DFT results

AgZnGaTe3 (space group P-4) by r2SCAN+rVV10 -> formation energy -0.36 eV/atom
MnSn2O6 (space group P42/mnm) by r2SCAN -> formation energy -1.87 eV/atom
orthorhombic Ca2Rh3Ga5 (space group Ibam, no. 72) by r2SCAN -> formation energy -0.72 eV/atom
orthorhombic AgMg2AlSe4 (space group Pmn21, no. 31) by HSE06 -> formation energy -1.10 eV/atom
orthorhombic Zr2HgIn3 (space group Cmmm, no. 65) by r2SCAN -> formation energy -0.37 eV/atom
orthorhombic NaSmGeO4 (space group Pnma, no. 62) by r2SCAN -> formation energy -2.64 eV/atom
orthorhombic In12Ga4Ir2O15 (space group Pnn2, no. 34) by r2SCAN -> formation energy -1.55 eV/atom
manganostibite (Mn7SbO8(AsO4)) by r2SCAN+U -> formation energy -1.93 eV/atom
SbSe (space group P-3m1) by r2SCAN+rVV10 -> formation energy -0.22 eV/atom
hexagonal Co3Si (space group P63/mmc, no. 194) by r2SCAN -> formation energy -0.14 eV/atom
Cu19Ge (space group P4/mmm) by r2SCAN -> formation energy 0.01 eV/atom
GaAl31Ge16Te16 (space group P2) by HSEsol -> formation energy -0.26 eV/atom
trigonal Li6Ag2Sn (space group P-3m1, no. 164) by r2SCAN+rVV10 -> formation energy -0.25 eV/atom
tetragonal Rh2CrSn (space group I4/mmm, no. 139) by r2SCAN -> formation energy -0.41 eV/atom
hexagonal InTaSe2 (space group P-6m2, no. 187) by r2SCAN -> formation energy -0.75 eV/atom
tetragonal ScNb2Si2 (space group P4/mbm, no. 127) by r2SCAN -> formation energy -0.76 eV/atom
tetragonal YZr2N3 (space group I4/mmm, no. 139) by LDA -> formation energy -2.10 eV/atom
cubic WC by r2SCAN -> formation energy 0.32 eV/atom; vs expt.: WC (hexagonal, P-6m2): formation enthalpy = -38.1 kJ/mol (298 K, error above 10%)
ThNi2In (space group Fm-3m) by r2SCAN -> formation energy -0.32 eV/atom
Li2Pd3Pb3 (space group P63/mcm) by r2SCAN -> formation energy -0.36 eV/atom
cubic NiCdBi (space group F-43m, no. 216) by r2SCAN+rVV10 -> formation energy 0.01 eV/atom
orthorhombic RbCdAuS2 (space group Pcca, no. 54) by r2SCAN -> formation energy -0.86 eV/atom
trigonal Fe2Zn (space group P-3m1, no. 164) by r2SCAN -> formation energy 0.03 eV/atom
tetragonal Co5Al4Si (space group P4/mmm, no. 123) by r2SCAN -> formation energy -0.52 eV/atom
M′-type NdTaO4 by r2SCAN -> formation energy -3.50 eV/atom
Pd2PtBi (space group Pmma) by MS2 -> formation energy -0.19 eV/atom
Sr23CaSn4O32 (space group Cmmm) by r2SCANh -> formation energy -2.79 eV/atom
AgHg2GaSe4 (space group I-4) by r2SCAN+rVV10 -> formation energy -0.36 eV/atom
monoclinic Au8CrO4(AsO4)7 (space group C2, no. 5) by r2SCAN -> formation energy -0.83 eV/atom
monoclinic Al8As7N (space group C2, no. 5), spin-unpolarized by r2SCAN+rVV10 -> formation energy -0.65 eV/atom
hexagonal CoRu7 (space group P-6m2, no. 187) by r2SCAN -> formation energy 0.08 eV/atom
tetragonal NaPt2Zn4 (space group P42/mnm, no. 136) by r2SCAN -> formation energy -0.40 eV/atom